First-principles data

At the SevenNet-l3i5 (machine-learned potential) level, HfTi3O8 in C222 (+2.25% uniaxial strain along [100]) shows an atomic volume of 12 Å3/atom.